First-principles data

## MgZn4O5 (space group P3m1), holes
r2SCAN + SOC results
highest power factor over relaxation time (with a coefficient of at least 100 microvolt per K, 300 K): 4.7 ×10¹⁰ W/(m K² s)